Calculated properties

DFT-HSE06 predicts that gold substituting for zinc (AuZn) in sphalerite (ZnS) (charge-state-specific ground-state geometry) (remark: the spin is unsure; not checked against measurements) has a trace of the relaxation volume tensor for q = +1, EF at the VBM of 7.5 Å³, a relaxation volume (charge state +1, electron reservoir at the CBM) of 17.6 Å³, a (dE_f/dε_∥)_min over orientations, (001) biaxial strain, tension positive, q = +1, EF = E_VBM of -63 meV/%, a biaxial strain coefficient of the defect formation energy ((001) plane, tensile positive), highest value over all orientations, charge state +1, Fermi energy at the valence-band edge of -12 meV/%, a strain derivative of the defect formation energy for uniaxial stress along [110] (tensile strain positive), charge state +1, EF at the VBM, minimum over defect orientations of -61 meV/% and a maximum strain derivative of the defect formation energy over orientations, uniaxial tension along [110], charge state +1, Fermi level at the VBM of -3 meV/%. DFT-r2SCAN predicts that interstitial Zn in zinc-blende GaAs in F-43m (in the lowest form on its migration path) (remark: a rival form or path lies close; this method missed its lab check) has a relaxation volume ΔV_rel of the 0 charge state of 17.8 Å³. DD-r2SCAN predicts that a titanium–yttrium defect pair (TiAl–YAl) in 2H-AlN (charge-state-specific ground-state geometry) (remark: not checked against measurements) has a trace of the relaxation volume tensor for q = +1, EF at the VBM of 15.1 Å³, a relaxation volume (charge state +1, electron reservoir at the CBM) of 22.1 Å³, a slope of defect formation energy vs. (001) biaxial tensile strain, charge state +1, Fermi level at VBM of -296 meV/%, a strain derivative of the defect formation energy for uniaxial stress along [100] (tensile strain positive), charge state +1, EF at the VBM, minimum over defect orientations of -108 meV/% and a maximum strain derivative of the defect formation energy over orientations, uniaxial tension along [100], charge state +1, Fermi level at the VBM of -99 meV/%. DFT-r2SCAN gives C on Si's site next to S on O's site in α-quartz SiO2 in P3221 (in its lowest form at each charge) (remark: not checked against measurements) a relaxation volume ΔV_rel of the 0 charge state of -5.5 Å³, a rate of change of formation energy with (001) in-plane biaxial tensile strain at charge 0 of 15 meV/%, a dE_f/dε for uniaxial stress ∥ [100] (ε > 0 in tension, q = 0, min. over orientations) of -16 meV/% and a strain derivative of the defect formation energy for uniaxial stress along [100] (tensile strain positive), charge state 0, maximum over defect orientations of 51 meV/%.